gas-phase protolysis transition state [SnCl₄···HN(CH₃)₂]‡ leading to Sn(N(CH₃)₂)Cl₃ + HCl, singlet PES by ωB97X-D3(BJ) → bond-forming H···Cl distance 1.42 Å, Mayer bond order of the incipient H···Cl bond 0.76
initial complex formed between BCl₃ and (CH₃)₃CNH₂ in the gas phase before protolytic cleavage to BCl₂NHC(CH₃)₃ and HCl, singlet state by ωB97X-D3(BJ) → distance between the H and Cl atoms that become bonded in the reaction 2.57 Å, Mayer bond order of the H–Cl bond formed in the reaction 0.00
initial complex formed between RhCl₃ and CH₃SH in the gas phase before protolytic cleavage to Rh(CH₃S)Cl₂ and HCl, singlet state by ωB97X-D3(BJ) → distance between the H and Cl atoms that become bonded in the reaction 2.92 Å, Mayer bond order of the H–Cl bond formed in the reaction 0.00
AlHCl₂ + H₂ → AlH₂Cl + HCl protolysis transition state in the gas phase, singlet PES by ωB97X-D3(BJ) → bond-forming H···Cl distance 1.41 Å, Mayer bond order of the incipient H···Cl bond 0.64
the product complex of the gas-phase protolysis CrO2Cl2 + N2H4 → CrO2(NH2NH)Cl + HCl, singlet by ωB97X-D3(BJ) (remark: spin-contaminated) → distance between the H and Cl atoms that become bonded in the reaction 1.30 Å, Mayer bond order of the H–Cl bond formed in the reaction 0.91
Hf(CH₃O)₂Cl₂ + CH₃OH → Hf(CH₃O)₃Cl + HCl protolysis transition state in the gas phase, singlet PES by ωB97X-D3(BJ) → bond-forming H···Cl distance 1.34 Å, Mayer bond order of the incipient H···Cl bond 0.82